First-principles data

gaseous InCl3(PMe3), name: trichloro(trimethylphosphine)indium by binary-encounter-Bethe (BEB) theory on G0W0 levels//ωB97X-D3(BJ) (remark: not checked against measurements) => total electron-impact ionization cross section at 12 eV 0.925 Å², total electron-impact ionization cross section at 15 eV 4.32 Å², total electron-impact ionization cross section at 20 eV 10.6 Å², total electron-impact ionization cross section at 30 eV 19.2 Å², total electron-impact ionization cross section at 50 eV 26.0 Å², total electron-impact ionization cross section at 70 eV 27.2 Å²
gaseous GaO2, name: gallium dioxide by binary-encounter-Bethe (BEB) theory on G0W0 levels//ωB97X-D3(BJ) (remark: not checked against measurements) => total electron-impact ionization cross section at 12 eV 0.183 Å², total electron-impact ionization cross section at 15 eV 0.815 Å², total electron-impact ionization cross section at 20 eV 2.07 Å², total electron-impact ionization cross section at 30 eV 3.79 Å², total electron-impact ionization cross section at 50 eV 5.54 Å², total electron-impact ionization cross section at 70 eV 6.14 Å²
gaseous RuOCl4, name: tetrachlorooxoruthenium by binary-encounter-Bethe (BEB) theory on G0W0 levels//ωB97X-D3(BJ) (remark: not checked against measurements) => total electron-impact ionization cross section at 12 eV 0.297 Å², total electron-impact ionization cross section at 15 eV 2.64 Å², total electron-impact ionization cross section at 20 eV 7.29 Å², total electron-impact ionization cross section at 30 eV 13.6 Å², total electron-impact ionization cross section at 50 eV 18.7 Å², total electron-impact ionization cross section at 70 eV 19.7 Å²
gaseous CoCl2(NH2), name: amidodichlorocobalt by binary-encounter-Bethe (BEB) theory on Hartree-Fock orbitals with an ωB97M-V threshold (remark: not checked against measurements; Hartree-Fock's electronic state differs from DFT's, so it's rougher) => total electron-impact ionization cross section at 12 eV 0.337 Å², total electron-impact ionization cross section at 15 eV 1.98 Å², total electron-impact ionization cross section at 20 eV 4.48 Å²
gaseous Ni(O)H, name: hydridooxonickel by binary-encounter-Bethe (BEB) theory on Hartree-Fock orbitals with an ωB97M-V threshold (remark: not checked against measurements; a ground state's spin is unsure) => total electron-impact ionization cross section at 12 eV 0.0942 Å²
gaseous Ti(NCO)(OMe)3, name: (isocyanato)trimethoxotitanium by binary-encounter-Bethe (BEB) theory on G0W0 levels//ωB97X-D3(BJ) (remark: not checked against measurements) => total electron-impact ionization cross section at 12 eV 0.570 Å², total electron-impact ionization cross section at 15 eV 2.37 Å², total electron-impact ionization cross section at 20 eV 6.93 Å², total electron-impact ionization cross section at 30 eV 14.0 Å², total electron-impact ionization cross section at 50 eV 20.5 Å², total electron-impact ionization cross section at 70 eV 22.4 Å²